Formula, Space group, Case, Method, Remark, Result, observed
monoclinic cobalt diarsenide, "P2₁/c, no. 14", "(001)-oriented surface, film thickness 8.0 Å", PBEsol, -, average nearest-neighbour interatomic distance 2.260 angstrom; extent of the slab's atomic coordinates along the surface normal 5.929 angstrom; shortest interatomic distance 2.243 angstrom, -
monoclinic Al₂PAs, "Pm, no. 6", "Se_As (site 2 of 3), substituted fraction x = 1/6", PBE, -, calculated width of the largest electronic gap close to EF 1.285 eV; calculated energy separation between the highest filled and lowest empty states 0.000 eV, -
orthorhombic Ge₂N₂O, "Cmc2₁, no. 36", "(010)-oriented surface, film thickness 5.8 Å", PBEsol, -, average nearest-neighbour interatomic distance 1.760 angstrom; extent of the slab's atomic coordinates along the surface normal 4.329 angstrom; shortest interatomic distance 1.726 angstrom, -
BN, -, "(110) film, about 9 Å thick, with Ga for the outermost B", PBE, -, workfunction 3.11 eV, -
TaMoS4, Pmmn, "sheet, 1 layer", LDA, -, workfunction 6.12 eV, -
tetragonal Sc₄AlN₅, "I4/mmm, no. 139", "(110)-oriented surface, film thickness 8.8 Å", PBEsol, -, ionization energy 3.59 eV, -
GeSi7, Cmm2, "(010) surface, 14.2 Å film, hydrogen-capped", LDA, -, calculated min. direct gap 0.632 eV, -
zinc-blende InSb, F-43m, "Cd substituting for In, 1 in 16", r2SCAN, -, lattice parameter along the a axis 6.546 angstrom; average distance from the dopant site to its 4 nearest neighbors 2.808 angstrom; ΔV_atom/V_atom -0.554 %, -
triclinic GaAl₂PSbAs, "P1, no. 1", -, PBEsol, doubtful, harmonic mean of the directional hole effective masses 0.207 m₀, -
orthorhombic KNa₂Cl₃, "Immm, no. 71", "(010)-oriented surface, film thickness 14.8 Å", HSE06, -, ionization energy 7.42 eV, -
RuCuAl4, R-3m, "(11-20) surface, 4.1 Å film", PBEsol, -, workfunction 4.40 eV, -
orthorhombic Ge₂Si, "Pmn2₁, no. 31", "neutral v_Si (site 1 of 2), supercell of 24 atoms, under germanium-rich conditions", PBE, doubtful, energy of formation 2.34 eV, -
rhombohedral MgZnSn₂O₆, "R3, no. 146", "neutral v_Sn (site 1 of 2), 40-atom supercell", PBEsol, -, total spin moment ms of the cell 4 Bohr magnetons; maximum local spin moment 0.471 Bohr magnetons, -
rhombohedral InGaSe₃, "R32, no. 155", "Si_Ga, substituted fraction x = 1/6", r2SCAN, -, energy of substitution 1.30 eV, -
rock-salt PbSe, Fm-3m, "(110) surface, 8.8 Å film", rSCAN, -, calculated min. direct gap 1.455 eV, "bulk PbSe (rocksalt, Fm-3m): smallest direct gap 0.29 eV (300 K)"
cubic germanium nitride, "I-43d, no. 220", "neutral Fᵢ, 28-atom supercell", PBE, -, total spin moment ms of the cell 1 Bohr magnetons; maximum local spin moment 0.090 Bohr magnetons, -